Compound	Space group	Functional	Calculated lowest direct bandgap [eV]
B5SbAs4	R3m, rhombohedral	hybrid DFT (HSE06)	2.476